compound & system & theory & remark & ΔE$_{vac}$ (P+ surface minus P− surface) [eV] \\
\hline
slab model of the orthorhombic Pca21 ZrO$_{2}$ (101) surface (free-standing, 8 cation layers) & c-axis polarization, 3 NH$_{3}$ added to each side of the slab, in-plane cell area 37 Å² & r2SCAN on r2SCAN+rVV10 geometries & not checked against measurements; it may have no barrier to the lower form; sensitive to the arrangement of H; only metastable & -1.20 \\